DFT results

According to r2SCAN molecular dynamics, the recoil ejection of Si(NH2) from the surface of β-phase Si3N4(0001) functionalized with 6.0 NH2 nm⁻² and 6.0 NH nm⁻² (1.50 nm² cell, 0 K, one simulation of a 22.62 eV kick along the outward normal to the whole Si(NH2) unit, which is anchored by 3 Si-N bonds and whose Si sits 2.27 Å below the top atom) has a Si(NH2) center-of-mass kinetic energy along the surface normal at 5.4 fs of 20.27 eV, a Si(NH2) center-of-mass kinetic energy along the surface normal at 10.84 fs of 16.06 eV, a Si(NH2) center-of-mass kinetic energy along the surface normal at 17.65 fs of 11.25 eV, a Si(NH2) center-of-mass kinetic energy along the surface normal at 25.56 fs of 7.88 eV, a Si(NH2) center-of-mass kinetic energy along the surface normal at 35.01 fs of 5.75 eV and a Si(NH2) center-of-mass kinetic energy along the surface normal at 45.03 fs of 4.41 eV.